MACE-MPA-0 (machine-learned potential) gives the (010) surface of N5 Ti1 V1 Zr3 [Imm2] (4.4 Å thick film) (remark: not the ground state) a surface energy σ of 1.3 J m⁻².
r2SCAN+rVV10 gives vanadium at the Ta position (site 1 of 2) in Mo1 S8 Ta2 W1 [P3m1] (1-in-6 replacement) (remark: doubtful: the cells may be in different spin or electronic states, so their differences needn't come from the stated change) an energy of substitution of 0.1 eV.
DFT-PBEsol predicts that Fe5 Sb4 [I4/m] has a lowest optical phonon frequency at Γ (imaginary shown as negative) of 83.63 cm⁻¹.
MS-B86bl predicts that the neutral V_{Ba} defect (next to 4 Pd and 8 Sn) in Ba2 Pd1 Sn3 [Fmmm] (24-atom simulation cell, with respect to the elemental phases) (remark: doubtful: it includes the strain energy of another functional's geometry) has an energy of formation of 3.4 eV.